* AsH3/CoSi2(111), clean surface, Si-Co-Si trilayer termination, not dissociated, surface concentration 0.91E14 cm-2: rev-vdW-DF2 shortest bond from adsorbate As to surface Co 2.31 Å